DFT results

Compound & Space group & Functional & Average linear coefficient of thermal expansion (CTE) at 100 K [ppm/K] & Average linear coefficient of thermal expansion (CTE) at 200 K [ppm/K] & Average linear coefficient of thermal expansion (CTE) at 300 K [ppm/K] & Average linear coefficient of thermal expansion (CTE) at 400 K [ppm/K] & Average linear coefficient of thermal expansion (CTE) at 500 K [ppm/K] & Average linear coefficient of thermal expansion (CTE) at 700 K [ppm/K] & measured \\
\hline
Bi12NbO20 & I23 & r²SCAN & 10.6 & 13.4 & 14.4 & 14.9 & 15.2 & 15.5 & - \\
Rb₃P₆N₁₁ & P4₁32 & r²SCAN & 4.2 & 5.3 & 6.1 & 6.7 & 7.1 & 7.7 & - \\
alpha-Mg₂SiO₄ & - & r²SCAN & 2.8 & 7.1 & 9.3 & 10.4 & 11.0 & 11.6 & linear thermal expansion coefficient = 10.6 10⁻⁶/K (forsterite, typical insulator ceramic) \\
YSn₂ & Cmcm & r²SCAN & 11.8 & 13.9 & 14.4 & 14.6 & 14.8 & 14.9 & - \\